1. gaseous Co(SiCl3)⁻, quartet, anion of: (trichlorosilyl)cobalt: ωB97X-D3(BJ) (remark: a ground state's spin is unsure) Co–Si distance 2.364 Å
2. gaseous Co(SiCl3)(CO)3⁻, doublet, anion of: tricarbonyl(trichlorosilyl)cobalt: ωB97X-D3(BJ) Co–Si distance 2.209 Å, cobalt–carbon distance (centre to ligand) 1.781 Å, C–Co–C interatomic angle 120 deg, C-Co-Si bond angle 93 deg